According to r2SCAN, SnAl4Au3Ac2 (P-4m2, no. 115) has a mean Bader basin volume (Ac) of 25.5 Å³, a mean Bader basin volume (Au) of 33.6 Å³, a mean Bader basin volume (Al) of 10.8 Å³ and a mean Bader basin volume (Sn) of 29.4 Å³.
According to r2SCAN, GaIn2Y2 (C2/m, no. 12) has a states at the Fermi level per eV per atom of its element (Y 4d) of 1.04, a states at the Fermi level per eV per atom of its element (In 5s) of 0.024, a states at the Fermi level per eV per atom of its element (In 5p) of 0.32, a states at the Fermi level per eV per atom of its element (Ga 4s) of 0.027 and a states at the Fermi level per eV per atom of its element (Ga 4p) of 0.19.
According to r2SCAN+rVV10, AgSbH2F8 (P-1) has a nearest neighbours (H–F) of 0.95 Å, a nearest neighbours (Sb–F) of 1.87 Å and a nearest neighbours (Ag–F) of 2.42 Å.
According to r2SCAN, NbNiON (P4/nmm, no. 129) has a volume of 9.4 Å³/atom.